Computed values

Within SCAN, WC-type molybdenum phosphide is found to have an average DOS within approximately ±0.2 eV of the Fermi level of 0.355 states/eV per atom and a mean Fermi velocity ⟨v_F⟩ of 6.568 10⁵ m/s.
Zr6NiZn (space group Pm-3) was studied in LAK, where its average DOS within approximately ±0.2 eV of the Fermi level equals 1.137 states/eV per atom.
CoRuCu (space group I4mm) was studied in LAK, where its average DOS within approximately ±0.2 eV of the Fermi level equals 0.865 states/eV per atom, its mean Fermi velocity ⟨v_F⟩ equals 3.905 10⁵ m/s, its near-E_F spin polarization equals -2.72 % and its maximum atom-resolved spin moment equals 1.947 Bohr magnetons.
Within RPBE, W₄MoCAs₄ (space group P3m1) is found to have an average DOS within approximately ±0.2 eV of the Fermi level of 0.447 states/eV per atom.
Within RPBE, HfTa₃C₄ (space group Pm3̄m) (+3% equibiaxial strain in (111)) is found to have an average DOS within approximately ±0.2 eV of the Fermi level of 0.301 states/eV per atom, a strain energy of 35.66 meV per atom and a mean in-plane stress (negative in compression) of 15.84 GPa.
Within rev-vdW-DF2, TiZrC₂ (space group P4/mmm) is found to have an average DOS within approximately ±0.2 eV of the Fermi level of 0.156 states/eV per atom, a mean Fermi velocity ⟨v_F⟩ of 4.818 10⁵ m/s, a G_Hill of 169.0 GPa, a polycrystalline Young's modulus (Hill) of 408.9 GPa, a C11 of 454.1 GPa and a C12 of 141.0 GPa.
Within GGA-PBE, L12 PdPt₃ is found to have an average DOS within approximately ±0.2 eV of the Fermi level of 1.875 states/eV per atom.
V₃Mn₃Sn₂ (space group Amm2) (-0.8% equibiaxial strain in (001)) was studied in GGA-PBEsol, where its average DOS within approximately ±0.2 eV of the Fermi level equals 0.895 states/eV per atom, its near-E_F spin polarization equals 25.63 %, its maximum atom-resolved spin moment equals 1.431 Bohr magnetons, its strain energy equals 1.358 meV per atom and its mean in-plane stress (negative in compression) equals -1.829 GPa.